Within scalar-relativistic r2SCAN, an isolated pair of neutral Be and Ni atoms (lowest electronic state found, spin-unrestricted) is found to have a S² expectation value at an internuclear distance of 0.35 Å of 2.00, a S² expectation value at an internuclear distance of 0.4 Å of 2.00, a S² expectation value at an internuclear distance of 0.45 Å of 2.00, a S² expectation value at an internuclear distance of 0.5 Å of 2.00, a S² expectation value at an internuclear distance of 0.6 Å of 2.00 and a S² expectation value at an internuclear distance of 0.7 Å of 0.00.

a neutral Rb atom interacting with a neutral In atom in vacuum (spin-polarized (unrestricted), lowest state found) was studied in scalar-relativistic r2SCAN, where its S² expectation value at an internuclear distance of 0.7 Å equals 2.03, its S² expectation value at an internuclear distance of 0.8 Å equals 2.02, its S² expectation value at an internuclear distance of 0.9 Å equals 2.02, its S² expectation value at an internuclear distance of 1 Å equals 2.02, its S² expectation value at an internuclear distance of 1.1 Å equals 2.02 and its S² expectation value at an internuclear distance of 1.2 Å equals 2.01.